Calculated properties

HSE06@PBE gives LaYAl₂O₆ (Imm2) (+0.8% strain applied along the [100] axis) a calculated direct gap E_g,dir of 5.992 eV.
Experimentally, unstrained YVO4 (I41/amd) has a band gap of 3.7 eV (host lattice of activated phosphor). optB88-vdW predicts that scheelite-type yttrium orthovanadate (I4₁/a) (-3% strain applied along the [001] axis) has a calculated direct gap E_g,dir of 2.829 eV.
rVV10 gives technetium hexafluoride (TcF₆) (R-3) (at 1 GPa) an average DOS within approximately ±0.2 eV of the Fermi level of 1.671 states/eV per atom.
r²SCAN+rVV10 gives PbZnSSe (R3m) (at 0.5 GPa) an average volume per atom of 26.9 Å3/atom.